formula & symmetry & theory & result \\
\hline
TiSn$_2$O$_6$ & P4$_2$/mnm & DFT (r2SCAN) & bulk modulus 217 GPa \\
Cs$_2$CuNbTe$_4$ & Fddd & hybrid DFT (HSE06) & calculated band gap 1.85 eV \\